Calculated properties

Formula; Case; Theory; Remark; Result
germanium–hafnium neutral-atom pair in isolation; lowest electronic state found, relative to the separated-atom limit; scalar-relativistic LDA; "not checked against measurements; lacks spin-orbit coupling, which matters here"; "energy relative to the separated atoms at R = 1.6 Å 8.875 eV; energy relative to the separated atoms at R = 1.8 Å 1.127 eV; energy relative to the separated atoms at R = 2 Å -2.353 eV; energy relative to the separated atoms at R = 2.2 Å -3.631 eV"
technetium–lutetium neutral-atom pair in isolation; lowest electronic state found, relative to the separated-atom limit; scalar-relativistic Hartree-Fock; not checked against measurements; "energy relative to the separated atoms at R = 0.8 Å 593.9 eV; energy relative to the separated atoms at R = 0.9 Å 351.8 eV; energy relative to the separated atoms at R = 1 Å 211.4 eV; energy relative to the separated atoms at R = 1.1 Å 129.5 eV; energy relative to the separated atoms at R = 1.2 Å 80.71 eV; energy relative to the separated atoms at R = 1.3 Å 50.90 eV"